LDA run on MnCoPdNi (Pmm2), -1% biaxial strain in the (010) plane finished: theoretical VBM–CBM gap = 0.0 eV